Simulation summary

a CsCl-type NiAl bicrystal with Si-for-Ni substitution at its Σ5 (210)[001] symmetric tilt boundary (solute coverage 2.73 atoms/nm²) was studied in LAK + Landauer transport (remark: the same calculation in r2SCAN missed its lab check on pure metals' clean boundaries; may not be converged), where its ΔRA relative to the clean boundary equals 0.216 fΩ m², its specific resistance (resistance × area) equals 1.07 fΩ m², its average reflection probability R equals 51.9 % and its Landauer conductance per unit area equals 0.4869 ×10¹⁵ S/m². the second transition state in the aqueous cleavage of the Si-Si bond of SiH(SiH3)(OH)-SiH3 (a cluster model of silicon) by OH⁻ (3 further explicit waters, etchant at 1 mol/L, associative path; at this point: Si-Si breaks) was studied in ωB97M-V/SMD//B3LYP-D4, where its Wiberg bond index of the Si–Si bond to the leaving group equals 0.24, its IAO atomic charge at the Si centre equals 1.14 e and its partial charge on the leaving silicon from intrinsic atomic orbital analysis equals -0.23 e. aluminum solute at the Σ11[1-10](332) symmetrical tilt grain boundary in face-centered cubic copper (1.20 nm² per solute atom) was studied in DFT-PBEsol (remark: only its sign in r2SCAN was checked against measurements), where its ΔW_sep per solute atom (Rice-Wang), solute at the most stable site of either fracture surface, negative for embrittlement equals -0.01 eV. Within ωB97M-V//ωB97X-D3(BJ), gaseous MoO(OH)⁻ (anion of: hydroxooxomolybdenum) is found to have a spin multiplicity of the ground state of 3. Within r2SCAN+rVV10, RuO4 adsorbed on bare monoclinic ZrO2(-111) (coverage 0.75 per nm², intact) is found to have a minimum O-Zr distance between adsorbate O and surface Zr of 2.36 Å, a minimum Ru-O distance between adsorbate Ru and surface O of 2.22 Å and a largest adsorption-induced change in Ru-O bond length of 0.048 Å. the dissociation of an isolated CHFBr molecule into CHBr and F⁻ upon capture of a free electron was studied in r2SCAN-D4//ωB97X-D3(BJ) (remark: not checked against measurements; a ground state's spin is unsure), where its minimum energy thermochemically required for the reaction at 0 K equals 1.68 eV. An In atom (bonded to 5 O at 2.09 to 2.22 Å) in amorphous oxide of In and Zn in the atomic ratio 1:2 (pristine structure from quench run 1) was studied in r2SCAN with semicore states (remark: such values missed their lab check, which had only other elements; a learned potential made the glass; the sign means little, as η is near 1), where its C_Q(¹¹⁵In) equals 289 MHz. (In, Li) co-doped anatase TiO2 (2 In_Ti + 2 Li_i in 8 f.u.) (most favorable arrangement found, P1 symmetry, no external stress, a ≤ b in the ideal anatase frame) was studied in DFT-PBEsol (remark: not checked against measurements), where its a equals 3.890 Å, its b-axis length equals 3.947 Å, its lattice parameter c equals 9.716 Å, its Vf.u. equals 37.29 Å3 and its maximum angular distortion of the unit cell from 90° equals 0.7 °.